Computed values

compound, space group, method, "near-Fermi-level density of states (DOS, window half-width ≈ 0.2 eV) [states/eV per atom]"
ScAuGe, P63mc, HSE06, 0.218